With r²SCAN, we obtain for Ni on C's site in 4H-SiC (space group P63mc) (4H polytype, quasi-cubic (k) C site, neutral) a Ni off-site displacement Δr of 0.30 Å.
Calculations on Ni replacing Mg in MgO (space group Fm-3m) (q = +2) with r²SCAN yield a Ni off-site displacement Δr of 0.00 Å.
With r²SCAN, we obtain for Ni at a substitutional site in cubic diamond (C) (q = -1, 3 unpaired spins) a Ni off-site displacement Δr of 0.00 Å.